Ag2In2Te3S [C2] by r2SCAN+rVV10 and r2SCAN (remark: signs depend on the cell's orientation) -> d34 coefficient 5.9 pC/N, d36 coefficient 4.3 pC/N
BaPd(IO3)4 [P1] by r²SCAN (remark: signs depend on the cell's orientation) -> d21 coefficient 0.4 pC/N, d22 coefficient -2.2 pC/N, d23 coefficient -8.2 pC/N, d24 coefficient 10.8 pC/N, d25 coefficient 22.6 pC/N, d26 coefficient -26.6 pC/N
ordered Mg0.75Zn0.25S [P-43m] by r²SCAN (remark: signs depend on the cell's orientation) -> d14 coefficient 7.9 pC/N
scandium gallium oxide Sc3GaO6 [Cmc2_1] by r²SCAN (remark: signs depend on the cell's orientation) -> d15 coefficient 6.0 pC/N, d24 coefficient 9.0 pC/N, d31 coefficient -0.5 pC/N, d32 coefficient -0.6 pC/N, d33 coefficient 1.6 pC/N
gadolinium lutetium oxide Gd3Lu5O12 [P1] by r2SCAN and HSE06 (remark: signs depend on the cell's orientation) -> d11 coefficient 0.1 pC/N, d12 coefficient 0.0 pC/N, d13 coefficient 0.1 pC/N, d14 coefficient 0.0 pC/N, d15 coefficient 0.0 pC/N, d16 coefficient 0.1 pC/N
MgInAlTe4 [I-4] by r2SCAN+rVV10 and r2SCAN (remark: signs depend on the cell's orientation) -> d14 coefficient 5.0 pC/N, d15 coefficient 0.9 pC/N, d31 coefficient -1.2 pC/N, d36 coefficient 6.7 pC/N
Ni2FeGeO6 [P1] by r2SCAN+U and HSE06 (remark: signs depend on the cell's orientation) -> d21 coefficient 3.0 pC/N, d22 coefficient -4.0 pC/N, d23 coefficient -0.2 pC/N, d24 coefficient 6.9 pC/N, d25 coefficient -1.4 pC/N, d26 coefficient 0.0 pC/N
strontium scandium aluminum oxide Sr6Sc2Al4O15 [C2] by r²SCAN (remark: signs depend on the cell's orientation) -> d14 coefficient -0.6 pC/N, d16 coefficient 5.7 pC/N, d21 coefficient 1.9 pC/N, d22 coefficient 1.8 pC/N, d23 coefficient -1.0 pC/N, d25 coefficient -1.3 pC/N
Be(OH)2 (beryllium hydroxide) [P2_12_12_1] by r²SCAN (remark: signs depend on the cell's orientation) -> d14 coefficient 6.5 pC/N, d25 coefficient 4.2 pC/N, d36 coefficient 13.2 pC/N
MgHgCd2S4 [I-42m] by r2SCAN+rVV10 and r2SCAN (remark: signs depend on the cell's orientation) -> d14 coefficient 16.0 pC/N, d36 coefficient 16.3 pC/N
Y2Ag2Te3S [Cm] by r2SCAN+rVV10 and r2SCAN (remark: signs depend on the cell's orientation) -> d11 coefficient 3.8 pC/N, d12 coefficient 0.6 pC/N, d13 coefficient -3.5 pC/N, d15 coefficient -4.6 pC/N, d24 coefficient -4.4 pC/N, d26 coefficient -6.2 pC/N
Ho3GaS6 [Cmc21] by r²SCAN (remark: signs depend on the cell's orientation) -> d15 coefficient 2.5 pC/N, d24 coefficient -0.6 pC/N, d31 coefficient -0.6 pC/N, d32 coefficient -1.9 pC/N, d33 coefficient 1.5 pC/N
AlTaO4 (aluminium tantalate) [I4_1md] by r²SCAN (remark: signs depend on the cell's orientation) -> d15 coefficient -4.6 pC/N, d31 coefficient 0.6 pC/N, d33 coefficient -2.5 pC/N
barium strontium molybdenum oxide Ba3SrMo4O16 [P1] by r²SCAN (remark: signs depend on the cell's orientation) -> d21 coefficient 0.9 pC/N, d22 coefficient -0.8 pC/N, d23 coefficient -0.2 pC/N, d24 coefficient 1.4 pC/N, d25 coefficient -0.7 pC/N, d26 coefficient 0.9 pC/N
KYSiS4 [P21] by r²SCAN (remark: signs depend on the cell's orientation) -> d34 coefficient -7.4 pC/N, d36 coefficient 1.7 pC/N
B3AsO6 [C2] by r²SCAN (remark: signs depend on the cell's orientation) -> d14 coefficient 14.6 pC/N, d16 coefficient -6.5 pC/N, d21 coefficient 2.2 pC/N, d22 coefficient -10.3 pC/N, d23 coefficient -1.0 pC/N, d25 coefficient 3.8 pC/N
iron scandium tin oxide Fe2ScSnO6 [P1] by r2SCAN+U and HSE06 (remark: signs depend on the cell's orientation) -> d11 coefficient 0.6 pC/N, d12 coefficient -0.3 pC/N, d13 coefficient 0.0 pC/N, d14 coefficient -5.8 pC/N, d15 coefficient 0.4 pC/N, d16 coefficient -1.8 pC/N
CuPN2 [I-42d] by r²SCAN (remark: signs depend on the cell's orientation) -> d14 coefficient 1.4 pC/N, d36 coefficient 0.9 pC/N
ordered Hg0.25Zn0.75S [Pmn2_1] by r²SCAN (remark: signs depend on the cell's orientation) -> d15 coefficient -7.2 pC/N, d24 coefficient -7.2 pC/N, d31 coefficient -2.3 pC/N, d32 coefficient -2.4 pC/N, d33 coefficient 3.7 pC/N
Sc2P3N7 [P-421m] by r²SCAN (remark: signs depend on the cell's orientation) -> d14 coefficient 5.8 pC/N, d36 coefficient 2.4 pC/N
Y(HCO2)3 (yttrium(III) formate) [R3m] by r²SCAN (remark: signs depend on the cell's orientation) -> d15 coefficient -5.6 pC/N, d22 coefficient 3.5 pC/N, d31 coefficient 0.5 pC/N, d33 coefficient -2.9 pC/N
lanthanum indium oxide La3InO6 [Cmc2_1] by r²SCAN (remark: signs depend on the cell's orientation) -> d15 coefficient 7.7 pC/N, d24 coefficient 9.8 pC/N, d31 coefficient -1.1 pC/N, d32 coefficient 0.3 pC/N, d33 coefficient 1.2 pC/N
Ga2SeS2 [Cc] by r²SCAN (remark: signs depend on the cell's orientation) -> d11 coefficient 3.4 pC/N, d12 coefficient 1.6 pC/N, d13 coefficient -1.7 pC/N, d15 coefficient 3.3 pC/N, d24 coefficient 5.2 pC/N, d26 coefficient 2.1 pC/N
CdSiAsP [I2_12_12_1] by r²SCAN (remark: signs depend on the cell's orientation) -> d14 coefficient -3.0 pC/N, d25 coefficient -3.1 pC/N, d36 coefficient 1.2 pC/N
Ag2Ga2Te3S [C2] by r2SCAN+rVV10 and r2SCAN (remark: signs depend on the cell's orientation) -> d34 coefficient 2.8 pC/N, d36 coefficient 2.8 pC/N
Sr2Ca2BiSbO [I4mm] by r2SCAN+rVV10 and r2SCAN (remark: signs depend on the cell's orientation) -> d15 coefficient 0.1 pC/N, d31 coefficient -1.2 pC/N, d33 coefficient 4.8 pC/N
Mn3CrO8 [P63mc] by r2SCAN+U and HSE06 (remark: signs depend on the cell's orientation) -> d15 coefficient -9.9 pC/N, d31 coefficient 0.2 pC/N, d33 coefficient 0.7 pC/N
PdSi3P2 [P1] by r²SCAN (remark: signs depend on the cell's orientation) -> d11 coefficient 0.3 pC/N, d12 coefficient 0.1 pC/N, d13 coefficient -0.2 pC/N, d14 coefficient -1.2 pC/N, d15 coefficient 0.5 pC/N, d16 coefficient -2.2 pC/N
BaRhTeO6 [P312] by r2SCAN and HSE06 (remark: signs depend on the cell's orientation) -> d14 coefficient -3.6 pC/N, d22 coefficient -2.8 pC/N
ZnSnSbP [Cc] by r2SCAN+rVV10 and r2SCAN (remark: signs depend on the cell's orientation) -> d31 coefficient 0.8 pC/N, d32 coefficient -0.5 pC/N, d33 coefficient -0.2 pC/N, d35 coefficient -0.5 pC/N
ordered InAs0.5P0.5 [P-4m2] by r2SCAN+rVV10 and r2SCAN (remark: signs depend on the cell's orientation) -> d15 coefficient -0.6 pC/N, d31 coefficient -0.3 pC/N
LaGeSbO6 [P312] by r²SCAN (remark: signs depend on the cell's orientation) -> d14 coefficient 3.4 pC/N, d22 coefficient -2.1 pC/N